First-principles data

| crystal | symmetry | theory | volume [Å³/atom] |
|---|---|---|---|
| LiMgF<sub>3</sub> | R3c | r2SCAN0 | 9.7 |